SnGe2Si2 in Imm2, neutral Sn vacancy (site 1 of 2), 30-atom cell; HSE06; calculated occupied-unoccupied gap 0.000 eV
Ba5Co5O14 in P-3m1; HSE06; calculated occupied-unoccupied gap 2.108 eV; largest local spin magnetic moment μ_spin 3.098 μ_B
trigonal ScIn5N6 in P3m1, no. 156, V_In[0] center (site 4 of 5), 36-atom host supercell; WC; calculated occupied-unoccupied gap 0.084 eV
Sr12Cd8GeP15 in Cm; HSE06; calculated occupied-unoccupied gap 0.000 eV
triclinic MgAuF5 in P-1, no. 2, Au_Mg[0] center, 28-atom host supercell; optPBE-vdW; calculated occupied-unoccupied gap 0.485 eV
tetragonal PrTeCl in P4/nmm, no. 129, Se_Cl center, x_Se = 25%; PBEsol; calculated occupied-unoccupied gap 0.000 eV
LaSF in P4/nmm, P substituting for S, 1 in 8; PBEsol; calculated occupied-unoccupied gap 0.000 eV
B4 ZnO, Rh_Zn center, 1 in every 18 substituted; PBEsol; calculated occupied-unoccupied gap 0.000 eV
monoclinic NbAs2 in C2/m, no. 12, Co_As center (8-fold site), 1 in every 24 substituted; HISS; calculated occupied-unoccupied gap 0.026 eV
double perovskite Ba2CoReO6, Fe_Co center, 1 in every 4 substituted; PBEsol (remark: not the ground state); calculated occupied-unoccupied gap 0.000 eV
Cu3N in Pm-3m, Ca substituting for Cu, 1 in 24; LDA; calculated occupied-unoccupied gap 0.000 eV; calculated largest gap near EF 0.318 eV [experiment: undoped Cu3N (Pm-3m): band gap 1.75 eV]
monoclinic In8N3P2As3 in Pm, no. 6, V_P[0] center (site 2 of 2), 32-atom host supercell; PBEsol (remark: doubtful: the moment doesn't fit the electron count, so bands are partly filled on this k-mesh); calculated occupied-unoccupied gap 0.000 eV
monoclinic Ag2HgGeSe3Te in Cm, no. 8; r²SCAN; calculated occupied-unoccupied gap 0.000 eV
half-Heusler TiPtGe in F-43m, Cr substituting for Ge, 1 in 8; r2SCAN+rVV10; calculated occupied-unoccupied gap 0.101 eV
clinohedrite (CaH2ZnSiO5), N_O center (site 5 of 5), 1 in every 20 substituted; evGW@r2SCAN; calculated occupied-unoccupied gap 4.428 eV
LiNbO3-type MgTiO3 in R3c, Fe substituting for Mg, 1 in 8; DD-r2SCANH; calculated occupied-unoccupied gap 2.657 eV; net magnetic moment of the simulation cell (spin only) 4 μ_B; largest local spin magnetic moment μ_spin 3.631 μ_B